Computed values

SiMe2Cl2 adsorbed on bare monoclinic ZrO2(-111) (coverage 0.75 per nm², intact) was studied in r2SCAN+rVV10 (remark: at best metastable, as a reacted form is lower in r2SCAN+rVV10), where its shortest adsorbate–surface Cl–Zr distance equals 2.98 Å and its largest change in Si–Cl bond distance upon adsorption equals 0.028 Å.